DFT results

| compound | symmetry | theory | remark | result |
|---|---|---|---|---|
| SrBON | P2$_1$/c, no. 14 | DFT-r2SCAN | - | net magnetic moment 0.0 μB/atom |
| TaPb$_4$Se$_2$ | P-3m1, no. 164 | r2SCAN+rVV10 | - | net magnetic moment 0.0 μB/atom |
| UAl3C3 | P63/mmc | DFT-r2SCAN | the magnetic order is undecided | largest atomic moment 1.93 μB; magnetisation 0.34 T; size of the spin polarisation at Fermi level 5 %; lead of parallel spins over the best other order 0.0 meV per magnetic atom |
| BaBi$_3$Po$_6$ | R-3m, no. 166 | r2SCAN+rVV10 | - | width of the hyperbolic range of photon energy 0.00 eV; chroma C* 5; lightness L* 84; redness a* -1; yellowness b* -4; least plasma energy over polarisations 1.10 eV |
| β-hafnium molybdate | - | r2SCAN, of the electrons alone, at long wavelengths | - | refractive index 2.115; birefringence 0.065 |
| K$_2$SrIr | P-3m1, no. 164 | DFT-r2SCAN | - | calculated band gap 0.0 eV |
| CaMg$_2$OsH$_8$ | P-3m1, no. 164 | DFT-HSE06 | - | calculated band gap 4.1 eV |
| Tc6Sn2Sb3As9 | C2 | r2SCAN+rVV10 | - | formation energy -0.3 eV/atom |